Calculated properties

Compound & Symmetry & Case & Method & Remark & a$_{iso}$(⁹¹Zr) [MHz] \\
\hline
monoclinic ZrO$_{2}$ & P2$_{1}$/c & point defect V$_\text{O}$, charge +1, spin 1/2, on the O site with 3 Zr at a mean 2.09 Å, about C1 symmetry, nucleus: Zr with 6 O at 2.04 to 2.26 Å, 3.47 Å from the atom with the most spin & HSE06 hybrid DFT & hardly checked against measurements for such a metal; much of the isotropic part may be the PAW potential's error; the isotropic part is numerically unsure by about 3 MHz; the orbital term is left out, and may be large; the isotropic part lacks core polarization & -26.1 \\